First-principles data

compound; symmetry; case; method; remark; result
B2Cu5Pd5; No. 216; oxygen-for-boron substitution, 1 out of 4; r2SCAN meta-GGA; -; substitution energy 0.27 eV
W2Re2SSe7; P1; neutral Se vacancy (site 6 of 7), 24-atom cell; r2SCAN+rVV10; -; density of states within about 0.4 eV of the Fermi level 0.319 states/eV per atom
vanadyl molybdate (VMoO5); No. 85; fluorine-for-oxygen substitution (1-fold site), 10% F doping; HSE06+D3; -; "lattice constant a 6.758 Å; lattice constant c 4.098 Å; mean distance from the doped site to its nearest neighbour 2.037 Å; change in volume per atom -3.656 %"
Ag2InSe2S; Cc; -; r2SCAN+D3(BJ); -; density of states within about 0.4 eV of the Fermi level 0.524 states/eV per atom
stannite CdCu2SiTe4; No. 121; scandium-for-cadmium substitution, 1 out of 4; HSE06 hybrid DFT; doubtful: it includes the strain energy of another functional's geometry; substitution energy -0.67 eV
YbPb3; -; (111) film, about 8 Å thick, with Sn for the outermost Pb; DFT-LDA; -; work function 3.96 eV
Ga3Ge2O14Sr3Ta; No. 150; neutral germanium vacancy, 46-atom supercell, elemental reference states; WC; doubtful: it includes the strain energy of another functional's geometry; formation energy 9.62 eV
WPt4; C2/m; Zn substituting for Pt, 1 in 24; PET-OMat-S (machine-learned potential); -; substitution energy -0.45 eV
Cd3S4Sn; No. 123; antimony-for-sulfur substitution (next to 5 Cd and 1 Sn), 1 out of 16; optB88-vdW; doubtful: it includes the strain energy of another functional's geometry; substitution energy 1.98 eV
(100)-oriented C4TaZr4 surface; No. 87; t_film = 14.5 Å; HISS; doubtful: it includes the strain energy of another functional's geometry; surface energy 2.53 J/m²
Cl4Cs2F2Ge; No. 139; -; rMS-RPBEl; doubtful: it includes the strain energy of another functional's geometry; formation energy -1.77 eV per atom
Zr2ZnIn; Pmmm; (110) surface, 9.9 Å film; DFT (PBEsol); -; work function 4.21 eV
Li4O4Pt; No. 87; -; OFR2; doubtful: a missing or small moment may come from starting with too little spin, or none; density of states within about 0.4 eV of the Fermi level 0.702 states/eV per atom
Hf4Cr3C2N5; R3m; -; r2SCAN meta-GGA; doubtful: it includes the strain energy of another functional's geometry; formation energy -1.19 eV per atom
RaB2SnO6; R-3; N substituting for O, 1 in 18; DFT (PBEsol); -; substitution energy 4.85 eV
elemental ruthenium (Ru); No. 166; neutral vacancy (site 1 of 2), 36-atom supercell, elemental reference states; SOGGA; doubtful: it includes the strain energy of another functional's geometry; formation energy 3.08 eV
stannite Cu2CdSnS4; I-42m; Si substituting for Cu, 1 in 8; PET-OMAD-S (machine-learned potential); -; substitution energy 1.67 eV
TiTa6Nb2; P-3m1; -; MACE-MPA-0 (machine-learned potential); -; formation energy 0.02 eV per atom
perovskite cupric selenite; -; tellurium-for-selenium substitution, 25% Te doping; HSE06 hybrid DFT; -; "calculated gap between filled and empty levels 2.902 eV; net spin moment of the cell 4 μB; largest spin moment on one atom 0.746 μB"
LaP2Pt2Sr; No. 164; neutral lanthanum vacancy, 24-atom supercell, elemental reference states; r2SCAN meta-GGA; -; formation energy 5.72 eV
Nb2Ti5; No. 15; -; DFT (PBEsol); -; calculated band gap 0.00 eV
YTlSeTe; R3m; neutral Tl vacancy, 28-atom cell, from the pure elements; r2SCAN+SOC; doubtful: it includes the strain energy of another functional's geometry; formation energy 0.97 eV
Pt5Se3S; P1; -; r2SCAN meta-GGA; -; "density of states within about 0.4 eV of the Fermi level 0.303 states/eV per atom; energy of mixing from Pt5Se4 and Pt5S4 in the P21/c structure 4.707 meV/atom"
AlCr4W; No. 216; cobalt-for-chromium substitution, 1 out of 16; r2SCAN meta-GGA; -; density of states within about 0.4 eV of the Fermi level 0.756 states/eV per atom